Calculated properties

Formula & System & Method & Remark & Result \\
\hline
amorphous HfO2 with 6.7 OH per nm² & reaction O-H* + HfCp(NMe2)3 → O-Hf(C5H5)(NMe2)2* + HNMe2 (HfCp(NMe2)3 = (cyclopentadienyl)tris(dimethylamido)hafnium) at a full inhibitor layer of pyrrole (bound by pyrrole + OH* → C4H4N* + H2O; 3.3 per nm²), less one molecule per cell,, 1.19 nm² cell & optB88-vdW//r2SCAN+rVV10 & not checked against measurements; one patch of a glass that a learned potential made; the separated products may be too high & reaction energy to the fully separated products, referenced to the separated reactants -1.26 eV \\
C–O bond scission in cyclo[CH(O)CHCHCHCH]* to give C5H5* and O* on Mo(321) & - & r2SCAN+rVV10//rev-vdW-DF2 & not checked against measurements & reaction energy E$_{rxn}$, non-interacting separate adsorbates -2.01 eV \\
reaction IrF$_5$* + AlH$_3$F* → IrHF$_5$* + AlH$_2$F* on the Al/Ir-terminated IrAl(110) surface & - & r2SCAN+rVV10//rev-vdW-DF2 & this method puts whole depositions too far uphill; a bond is so stretched that an adsorbate may be little more than its pieces & reaction energy E$_{rxn}$, non-interacting separate adsorbates 0.45 eV \\
reaction Al(N(CH3)2)(hfac)* → Al(N(CH3)2)* + hfac* on Al-terminated θ-CuAl2(001) & hfac: hexafluoroacetylacetonate & RPBE//rev-vdW-DF2 & this method puts whole depositions too far uphill; the surface itself rearranges & reaction energy E$_{rxn}$, non-interacting separate adsorbates 0.51 eV \\
reaction Ru(Me-amd)* → Ru* + Me-amd* on Ru(10-11) & Me-amd: N,N'-dimethylacetamidinate & RPBE//rev-vdW-DF2 & this method puts whole depositions too far uphill & reaction energy E$_{rxn}$, non-interacting separate adsorbates -0.46 eV \\
the reaction Sc(Cp)* → Sc* + (Cp)* on Sc/Si-terminated ScSi(010) (axes c < a < b) & - & r2SCAN+rVV10//rev-vdW-DF2 & this method puts whole depositions too far uphill; the program warned about an electronic state & reaction energy E$_{rxn}$, non-interacting separate adsorbates 1.03 eV \\
fluorinated α-phase Al$_2$O$_3$(0001) with 15.3 F per square nanometre & ligand transfer F* + SiCl4 → Cl* + SiFCl3, which hands Cl to a top Al atom (originally bonded to 3 O and 3 F), 1.37 nm² surface cell & rev-vdW-DF2//r2SCAN+rVV10 & not checked against measurements; a surface atom is also pulled from its site & E(adsorbed products) − E(separated reactants) 1.67 eV \\
the reaction SiBr2I2* → SiBrI2* + Br* on Si-terminated C54-TiSi2(111) & - & r2SCAN+rVV10//rev-vdW-DF2 & not checked against measurements & reaction energy E$_{rxn}$, non-interacting separate adsorbates -1.03 eV \\
amorphous Si3N4 with 4.3 NH2 and 4.3 NH per nm², carrying the product of Ru(tmm)(CO)3 → Ru(tmm)(CO)2* + CO & reaction Ru(tmm)(CO)2* + H2 → Ru(tmm)(CO)2(H2) (which leaves the surface), 1.16 nm² supercell & optB88-vdW//r2SCAN+rVV10 & not checked against measurements; its edge-sharing tetrahedra may be unusually reactive; one patch of a glass that a learned potential made; the slab has a lower form & final-state energy with products adsorbed, relative to reactants at infinite separation 0.18 eV; reaction energy to the fully separated products, referenced to the separated reactants 1.00 eV; E$_{des}$ of the gaseous product 0.81 eV \\
low-cristobalite SiO$_2$(101) with 4.9 single silanol groups per square nanometre & reaction O-Hf(NEt2)3* + H → O-Hf(NEt2)2(NEtCHMe)* + H2 (hydrogen abstraction by a radical; following O-H* + Hf(NEt2)4 → O-Hf(NEt2)3* + HNEt2; the grafted Hf is bonded to one O and one OH of the surface), 1.63 nm² surface cell & r2SCAN+rVV10 & not checked against measurements & reaction energy with both reactants and products at infinite separation -0.79 eV; reaction energy excluding product desorption (separated reactants to adsorbed products) -0.83 eV; desorption energy of the gas-phase product 0.05 eV \\
the reaction BH3* + F* → BH2* + HF* on Rh(111) & - & rev-vdW-DF2 & not checked against measurements & reaction energy E$_{rxn}$, non-interacting separate adsorbates 0.09 eV \\
bare Pt(111) & reaction MoOF4 → MoOF3* + F*, 1.07 nm² cell & RPBE//r2SCAN+rVV10 & not checked against measurements; its electronic state is in doubt; the product is barely a minimum & final-state energy with products adsorbed, relative to reactants at infinite separation 1.51 eV \\
bond scission of adsorbed CH$_3$N that gives CH$_3$* and N* on iridium (111) & - & optB88-vdW//rev-vdW-DF2 & not checked against measurements & reaction energy E$_{rxn}$, non-interacting separate adsorbates 0.40 eV \\
H-covered Si$_{0.5}$Ge$_{0.5}$(100)-(2×1) in which both atoms of every dimer carry one H each & reaction Si-H* + Si2H6 → Si-SiH2(SiH3)* + H2, 1.22 nm² supercell & r2SCAN+rVV10 & not checked against measurements; one random arrangement of the alloy; other bonds change too & final-state energy with products adsorbed, relative to reactants at infinite separation -0.33 eV; reaction energy to the fully separated products, referenced to the separated reactants -0.32 eV; E$_{des}$ of the gaseous product 0.01 eV \\
TiN(100) (clean surface) & reaction Ta(NMe2)5 → Ta(NMe2)4* + NMe2* (Ta(NMe2)5 = pentakis(dimethylamido)tantalum), 1.16 nm² supercell & rev-vdW-DF2//r2SCAN+rVV10 & not checked against measurements & adsorbed-product state energy with respect to the isolated reactants (with annealing of the surface) -1.29 eV \\
CH$_2$NH$_2$* dissociation into CH$_2$* and NH$_2$* on the Hf/N-terminated HfN(100) surface & - & optB88-vdW//rev-vdW-DF2 & not checked against measurements; the program warned about an electronic state & reaction energy E$_{rxn}$, non-interacting separate adsorbates -0.29 eV \\